Calculated properties

At the MACE-MPA-0 (machine-learned potential) level, Si₇C in I4̄2m shows an E_f of 0.14 eV/atom.
At the r2SCAN level, ScAsO₄ in Cmcm shows an E_f of -2.46 eV/atom.
According to SOGGA11, calcium lanthanum selenide (CaLaSe₂) in P4/mmm (remark: doubtful: it includes the strain energy of another functional's geometry) has an E_f of -1.99 eV/atom.
According to WC, Ta3Ge2 in P4/mbm (remark: doubtful: it includes the strain energy of another functional's geometry) has an E_f of -0.33 eV/atom.